Simulation summary

With DFT-PBEsol, we obtain for LaAu4AgGa2 [R-3m] (remark: without LO-TO splitting) a highest zone-center phonon of 154 cm⁻¹.

With PET-MAD-S 1.6 (machine-learned potential), we obtain for Ag₃Cu₇ [#123] (remark: without LO-TO splitting) a highest zone-center phonon of 236 cm⁻¹.

Calculations on TiMo₇N₈ [#187] with DFT-PBEsol yield a bulk modulus of 368 GPa.

With PET-OMAD-S (machine-learned potential), we obtain for the (110) surface of ZrPtPdIn [F-43m] (9.3 Å film) a surface energy of 1.30 J/m².